Calculated properties

## amorphous InZnO_x (In/Zn = 2/1), O atom (bonded to 3 In and 1 Zn; 3.72 Å from the defect) at an O vacancy holding two H (charge +2; as one H on metal and a hydroxyl; the missing O was bonded to 4 In; nearest metals In at 1.9 Å, In at 2.4 Å, In at 2.5 Å, In at 2.9 Å and Zn at 3.5 Å)
LAK on r2SCAN geometries results
remark: such values missed their lab check; a learned potential made the glass
nuclear quadrupole coupling constant C_Q of ¹⁷O: 1.86 MHz

## ZrSiO₄ in #141, phosphorus replacing silicon (P_Si), charge 0, spin 1/2, about Cs symmetry, nucleus: P with 4 O at 1.52 to 1.55 Å, part of the defect, 3.69 Å from the atom with the most spin
PBEsol on HSE06 geometries results
remark: this charge is never the stable one; not a gapped ground state in this method; the isotropic part lacks core polarization; in a test radical the isotropic part was over 25% off the all-electron value
isotropic ³¹P hyperfine coupling constant: 5.00 MHz
dipolar ³¹P hyperfine coupling T (A∥ = A_iso + 2T): 4.15 MHz